Simulation summary

Fm-3m PbS(110) on F-43m NbRuSb(110), fit 3 by r2SCAN+rVV10 with HSE06 band edges => valence offset (film less substrate) -0.302 eV, conduction offset (film less substrate) -0.852 eV
NiB4 (R-3m, #166) by r²SCAN => volume 7.3 Å³/atom
1L-HfSSe/1L-ZrSSe by r2SCAN+rVV10 with HSE06 band edges (remark: this method failed a lab check: barrier for holes) => hole barrier from the lower sheet into the upper -0.117 eV
Si (111)/NiSi interface, with Sn segregation by r²SCAN => interface energy 1.21 J/m²
1L-HfS2/1L-BiITe by r2SCAN+rVV10 => binding energy 12.5 meV/Å², spacing 3.49 Å, interface dipole 0.0811 eV
Ba3V2O8 (0001) on a ZnRh2O4 (111) substrate by r2SCAN+rVV10 => work of separation 1.84 J/m², shortest distance across 2.05 Å, interface dipole -2.06 eV
BaZrO3 (110) on an InP (110) substrate by r2SCAN+rVV10 => work of separation 1.24 J/m², shortest distance across 2.19 Å, interface dipole -1.11 eV
P213 PdGa(110) on R-3m As(0001) by r2SCAN+rVV10 => work of separation 1.09 J/m², shortest distance across 2.43 Å, contact potential 0.158 eV
Er (10-10)/Al5C3N (0001) by r2SCAN+rVV10 with HSE06 band edges (remark: this method failed a lab check: a barrier's change between two metals on one substrate; 4f levels left out) => electron barrier 0.404 eV, hole barrier 1.90 eV
Zr (10-10) on a NiS (11-20) substrate by r2SCAN+rVV10 => work of separation 4.08 J/m², shortest distance across 2.40 Å, contact potential -1.84 eV
Hf3AlC (Cmcm, #63), (1 5 0) face by r²SCAN => work function 3.61 eV
Fm-3m Al(110) on R-3m NaInS2(10-14) by r2SCAN+rVV10 (remark: this method failed a lab check: work of separation) => work of separation 0.699 J/m²
TiTe2 (0001) on an Ag2BaSnSe4 (001) substrate by r2SCAN+rVV10 => shortest distance across 3.06 Å, interface dipole 0.193 eV
Al0.125Ga0.875As0.4375P0.5625/In0.1875Al0.125Ga0.6875As on GaAs(001) by HSE06+SOC => electron barrier from the first layer into the second -0.274 eV, hole barrier from the first layer into the second -0.246 eV, calculated first layer's gap 1.75 eV, calculated second layer's gap 1.23 eV
As2O5 (100)/La2O2Te (103) junction by r2SCAN+rVV10 with HSE06 band edges => valence offset (film less substrate) -3.10 eV, conduction offset (film less substrate) -1.93 eV
TaGe2 (10-11) on a Ru (10-10) substrate, fit 4 by r2SCAN+rVV10 => work of separation 4.20 J/m², shortest distance across 2.36 Å, contact potential -0.197 eV